First-principles data

HSE06 run on RhNi₂Te₆(11-20) surface in P-31m, 13.4 Å thick film finished: work function Φ = 5.08 eV
r²SCAN+SOC run on MgRh₄Se₈(001) surface in F-43m, 10.4 Å thick film finished: work function Φ = 5.60 eV
r²SCAN run on AgCuSn(100) surface in I4/mmm, 4.1 Å thick film finished: work function Φ = 4.39 eV
HISS run on FePd₆Zn₅(100) surface in C2/m, 6.5 Å thick film finished: work function Φ = 4.62 eV